## Mn3Fe2Ge3 [P63/mcm]
r²SCAN results
energy of the cheapest swap of two unlike atoms: 0.34 eV